Simulation summary

Within r2SCAN+rVV10, Si3H8 adsorbed on a-HfO2 slab with 6.7 surface OH per nm² (1.19 nm² periodic slab model) (remark: one patch of a glass that a learned potential made) is found to have a μ_cell(after adsorption) − μ_cell(before adsorption), positive for the positive end outward of 0.02 e Å, a ZPE correction to the adsorption energy of 0.03 eV and an adsorption entropy from harmonic vibrational frequencies at 250 °C and 1 bar of -170 J/(mol K).

H2 adsorbed on methylated amorphous SiO2 (a model of SiOCH), with 2.8 Si-CH3 and 1.4 OH per nm², carrying the product of O-H* + Ru(EtCp)(NC4H4) → O-Ru(EtCp)* + pyrrole (1.45 nm² periodic slab model) was studied in r2SCAN+rVV10 (remark: one patch of a glass that a learned potential made; the reference surface relaxed to a lower form; the slab may have a lower form), where its μ_cell(after adsorption) − μ_cell(before adsorption), positive for the positive end outward equals -0.02 e Å, its ZPE correction to the adsorption energy equals 0.15 eV and its adsorption entropy from harmonic vibrational frequencies at 250 °C and 1 bar equals -120 J/(mol K).